First-principles data

Crystal & Space group & System & Method & Volume [Å³ per atom] \\
\hline
zirconium trisulfide & P21/m & -1.5% strain applied along the [010] axis & LDA & 19.3 \\